Compound; Space group; Method; Remark; DOS within ~0.2 eV of E_F [states/eV per atom]
GeGaSbTe₄; I-4m2; GGA-PBE; doubtful; 0.370